cesium yttrium vanadium chloride CsYVCl6 (P312)
functional: r2SCAN + spin-orbit coupling
vanadium orbital moment m_orb for S ∥ c: -0.024 μB
μ_orb of V (spins ∥ [1 −1 0]): -0.024 μB

melilite Sr2CoGe2O7
functional: r2SCAN+U shifted to the HSE06 gap
direct absorption edge (α = 1 μm⁻¹): 4.46 eV
theoretical absorption onset energy minus bandgap: 1.00 eV
direct absorption edge (α = 10 μm⁻¹): 5.44 eV
linear absorption coefficient (direct transitions, 589 nm): 0.00 per μm
theoretical maximum power conversion efficiency of a 0.5 μm thick solar cell from direct absorption: 0.0 %